## interstitial F at the coincidence interface of Al3Sc(111) with N-terminated wurtzite AlN(000-1), most stable interstitial site, one solute atom per 1.16 nm², matched at 4:13 surface cells, rotated by 13.9°, AlN strained by 3.2% and 3.2%
DFT (r2SCAN) results
remark: not checked against measurements; an idealized interface, with no sites tried inside the AlN
segregation energy from an interstitial site in bulk Al3Sc (negative if bound): -2.31 eV